Simulation summary

The reaction [C11H19O2]* + Ru(tmm)(CO)3 → [C11H19O2]Ru(tmm)(CO)2* + CO (Ru(tmm)(CO)3 = tricarbonyl(trimethylenemethane)ruthenium) at a full inhibitor layer of 2,2,6,6-tetramethyl-3,5-heptanedione (enol) (bound by Hthd + NH2* → C11H19O2* + NH3; 1.7 per nm²), less one molecule per cell, on a-Si3N4 with 4.3 NH2/nm² and 4.3 NH/nm² (1.16 nm² periodic slab model) was studied in rev-vdW-DF2//r2SCAN+rVV10 (remark: not checked against measurements; its edge-sharing tetrahedra may be unusually reactive; one patch of a glass that a learned potential made; the reference layer relaxed to a lower form; the slab has a lower form), where its reaction energy (from the separated reactants to the adsorbed products) equals 1.26 eV and its reaction energy (from the separated reactants to the separated products) equals 1.27 eV.